Computed values

chemisorbed oxygen on Pt(111) dosed at 450 K with 1000 L of O2 by the mean of r2SCAN and BEEF-vdW (remark: a saddle wasn't confirmed) -> adsorption energy of the last-adsorbed oxygen atoms -1.08 eV, average oxygen chemisorption energy -1.07 eV
O on the Rh(111) surface under -2% strain following a 10 L O2 exposure at 450 K by BEEF-vdW (VASP) -> adsorption energy of the last-adsorbed oxygen atoms -1.11 eV, average oxygen chemisorption energy -1.60 eV
oxygen on Ti(0001), after 100 L of O2 at 300 K by the mean of r2SCAN and BEEF-vdW (remark: a bulk oxide is more stable) -> adsorption energy of the last-adsorbed oxygen atoms -4.48 eV, average oxygen chemisorption energy -5.48 eV
oxygen on Zr(0001), after 100 L of O2 at 300 K by BEEF-vdW (VASP) -> adsorption energy of the last-adsorbed oxygen atoms -4.60 eV, average oxygen chemisorption energy -5.37 eV
O adlayer formed by exposing a monolayer of Mo on W(110) to 1.38 langmuir of O2 at 300 K by BEEF-vdW (VASP, hop ceiling: 0.1, runs: 64) -> adsorption energy of the last-adsorbed oxygen atoms -3.84 eV, average oxygen chemisorption energy -4.00 eV
chemisorbed oxygen on Ru(0001) dosed at 350 K with 1.38 L of O2 by BEEF-vdW (VASP) -> adsorption energy of the last-adsorbed oxygen atoms -2.12 eV, average oxygen chemisorption energy -2.63 eV
O adlayer formed by exposing a monolayer of Rh on Ir(111) to 255 langmuir of O2 at 200 K by r2SCAN (VASP) -> adsorption energy of the last-adsorbed oxygen atoms -1.69 eV, average oxygen chemisorption energy -1.87 eV
O adlayer formed by exposing a monolayer of Rh on Ru(0001) to 10 langmuir of O2 at 450 K by the mean of r2SCAN and BEEF-vdW -> adsorption energy of the last-adsorbed oxygen atoms -1.68 eV, average oxygen chemisorption energy -1.78 eV